First-principles data

PBEsol+DMFT predicts that LiNbOsSi (F-43m) has a theoretical band gap of 0.23 eV.